Computed values

[r²SCAN] YNbN2(10-12) surface in No. 194: surface energy per unit area = 1.9 J/m^2
[r2SCAN+rVV10] SbTe3(01-11) surface in No. 164: surface energy per unit area = 0.3 J/m^2